compound; symmetry; case; method; result
Al₂Ag₂La; I4/mmm; -; LAK; N(E) within ~0.2 eV of EF 0.544 states/eV per atom
SiS₂; Pna2₁; +1.5% equibiaxial strain in (001), other strain components zero; HSE; "average nearest-neighbor distance 2.131 Å; distance from sulfur to the closest atom in its first coordination shell 2.130 Å; maximum first-shell S–neighbour separation r_max 2.151 Å"